* near-interface V_S, amorphous Al2O3 on 1L MoS2, 1.5 Å from interface 1 in monolayer MoS2: HSE06+D3(BJ) (remark: one site in one model; shallow levels aren't counted; a broken-symmetry spin state) stable charge with the Fermi level at the VBM of monolayer MoS2 1 e, stable charge with the Fermi level at the CBM of monolayer MoS2 -2 e
* amorphous In-Ga-Zn oxide (In:Ga:Zn = 2:1:3), O atom (bonded to 1 In, 1 Ga and 2 Zn; 3.23 Å from the defect) at an O vacancy (charge 0; the missing O was bonded to 3 In and 1 Zn; nearest metals In at 1.9 Å, Zn at 2.3 Å, In at 2.4 Å, In at 2.5 Å and Zn at 2.8 Å): r2SCAN (remark: not checked against measurements; a learned potential made the glass; it may ionize in a larger cell; with the core hole its sign may differ) initial-state O 1s binding-energy shift (relative to its element's mean in the defect-free film) -0.15 eV, initial-state O 1s binding-energy shift (relative to the same atom without the defect) 0.11 eV
* an extra Be atom in porous organosilicate glass (SiCOH) with two methyl groups to three Si, charge 0, mean over cells' lowest sites: r2SCAN (remark: not checked against measurements; the glass is a bond-switching model) solution energy (against bulk Be) 0.48 eV, solution energy (against a free Be atom) -3.32 eV
* amorphous InGaZnO4, H atom (neighbours In at 1.80 Å (which has 4 O), In at 2.30 Å (5 O); nearest O at 2.65 and 2.77 Å) at an O vacancy holding one H (charge 0; as H on metal; the missing O was bonded to 3 In; nearest metals In at 2.0 Å, In at 2.2 Å, In at 2.3 Å, Zn at 3.1 Å and In at 3.1 Å): LAK on r²SCAN geometries (remark: a learned potential made the glass; the structure isn't a minimum in HSE06; it may ionize in a larger cell; this form is never the stable one in HSE06) net s spin on the atom (in its PAW sphere) 0.020 electrons
* Fe segregated at the Σ3 (112)[1-10] symmetric tilt grain boundary in fcc Cu, replacing the most tightly squeezed copper atom, one solute atom for every 0.63 nm²: r2SCAN (remark: this method missed its lab check) segregation energy from a substitutional site in bulk Cu (negative if bound) 0.11 eV
* a-InGaO (In:Ga = 1:5), Ga atom (bonded to 4 O; 4.00 Å from the defect) at an O vacancy (charge +2; the missing O was bonded to 3 Ga; nearest metals Ga at 1.4 Å, Ga at 2.2 Å, Ga at 2.4 Å, Ga at 3.4 Å and Ga at 3.5 Å): LAK on r²SCAN geometries (remark: such values missed their lab check; a learned potential made the glass; the structure isn't a minimum in HSE06; includes a lasting rearrangement of the glass) quadrupole coupling C_Q of ⁷¹Ga 28.7 MHz
* hydroxylated rutile SnO2(110) (4.7 terminal OH nm⁻², 4.7 bridging OH nm⁻²), reaction O-H* + O-GaEt2* → (O)2GaEt* + C2H6 (later ligand exchange; following O-H* + GaEt3 → O-GaEt2* + C2H6; the grafted Ga is bonded to one O and one OH of the surface), 1.29 nm² surface cell: r²SCAN+rVV10 (remark: this method missed its lab check on barriers; a lower path may exist; other bonds change too; sensitive to the slab's thickness) activation barrier 1.23 eV, reverse barrier (from the adsorbed products) 0.70 eV
* a-GaZnO (Ga:Zn = 5:1), Ga atom (bonded to 4 O; 2.35 Å from the defect) at an O vacancy holding two H (charge +2; as one H on metal and a hydroxyl; the missing O was bonded to 3 Ga; nearest metals Ga at 1.8 Å, Ga at 1.8 Å, Ga at 2.5 Å, Ga at 3.3 Å and Ga at 3.4 Å): r2SCAN (remark: not checked against measurements; a learned potential made the glass; without the cell's charged background, about 0.2 eV higher per unit of positive charge; with the core hole its sign may differ) initial-state Ga 1s binding-energy shift (relative to its element's mean in the defect-free film) -0.23 eV, initial-state Ga 1s binding-energy shift (relative to the same atom without the defect) 0.57 eV
* MgO (magnesium oxide) (Fm-3m), v_{Mg}-Sc_{Mg} pair, charge +1, spin 1, about C2v symmetry, nucleus: Mg with 6 O at 2.06 to 2.12 Å, 2.12 Å from the atom with the most spin: r²SCAN on HSE06 geometries (remark: HSE06, which gave the structure, may spread the hole too far; the isotropic part lacks core polarization) isotropic ²⁵Mg hyperfine coupling a 1.73 MHz, axial ²⁵Mg hyperfine coupling b (A∥ = a + 2b) 0.06 MHz
* β-Si3N4(0001) with 6.0 NH2/nm² and 6.0 NH/nm², band of the C-C stretch of CH bonded to two C and Ru (mixed with the bend of CH bonded to two C and Ru; the higher in wavenumber of 2 such; 2 modes per cell) at the reacting site after the step N-H* + RuCp2 → N-Ru(C5H5)* + CpH, cell area 1.5 nm²: PBEsol (remark: not checked against measurements; the product may have lower forms; rough, from few k-points) infrared intensity (per cell, summed over both in-plane directions) 0.8 km/mol
* c-silicon, S_{Si}-In_{Si} pair, charge 0, spin 1/2, about C3v symmetry, nucleus: Si with 4 Si at 2.36 to 2.37 Å, 5.87 Å from the atom with the most spin, mean of 6 alike: DD-PBE0 on HSE06 geometries (remark: probably depends on the cell's size) net spin on the atom (in its Voronoi cell) 0.009 electrons
* a-InZnO (In:Zn = 1:1), O atom (bonded to 1 In and 3 Zn; 2.98 Å from the defect) at an O vacancy (charge +2; the missing O was bonded to 3 In and 1 Zn; nearest metals Zn at 1.8 Å, In at 2.5 Å, In at 2.7 Å, In at 2.7 Å and Zn at 3.0 Å): r2SCAN (remark: not checked against measurements; a learned potential made the glass; includes a lasting rearrangement of the glass; without the cell's charged background, about 0.2 eV higher per unit of positive charge; with the core hole its sign may differ) initial-state O 1s binding-energy shift (relative to its element's mean in the defect-free film) 1.04 eV, initial-state O 1s binding-energy shift (relative to the same atom without the defect) 0.29 eV